First-principles data

SiO2(101) surface in the α-cristobalite phase with a silanol number of 4.9 OH/nm² (single silanols), etch step (*O)3Si(CH3) + H2O(g) → (*O)2Si(CH3)(OH) + *OH (H2O breaking the Si-O back bond), simulation cell of 1.63 nm² by r²SCAN+rVV10 -> calculated gap of the thin slab with its surface states (before the step) 6.63 eV, calculated gap of the thin slab with its surface states (at the transition state) 6.30 eV, calculated gap of the thin slab with its surface states (with the products adsorbed) 6.45 eV
hydrogen-passivated silicon (110) surface, reaction CH3(g) + H* → CH4(g) (abstraction by a radical) at a surface Si atom, in-plane supercell area of 1.25 nm² by HSE06-D3(BJ)//r²SCAN+rVV10 (remark: its k-points omit Γ, so the gap may be too wide) -> calculated gap of the thin slab with its surface states (before the step) 2.51 eV, highest occupied level of the slab (before the step, relative to vacuum) -5.53 eV, lowest unoccupied level of the slab (before the step, relative to vacuum) -3.03 eV, calculated gap of the thin slab with its surface states (at the transition state) 2.44 eV, calculated gap of the thin slab with its surface states (after the step, with any gaseous product gone) 1.57 eV, highest occupied level of the slab (after the step, with any gaseous product gone, relative to vacuum) -5.27 eV
β-phase Si3N4 (0001) surface functionalized with NH2 at 6.0 groups/nm² and NH at 6.0 groups/nm², etch step (*N)2(*NH)SiF + NH3(g) → (*N)2SiF(NH2)···*NH2 (NH3 adding across the Si-N back bond (to *NH)), simulation cell of 1.50 nm² by HSE06-D3(BJ)//r²SCAN+rVV10 -> calculated gap of the thin slab with its surface states (before the step) 4.30 eV, highest occupied level of the slab (before the step, relative to vacuum) -5.05 eV, lowest unoccupied level of the slab (before the step, relative to vacuum) -0.74 eV, calculated gap of the thin slab with its surface states (at the transition state) 4.11 eV, calculated gap of the thin slab with its surface states (with the products adsorbed) 4.14 eV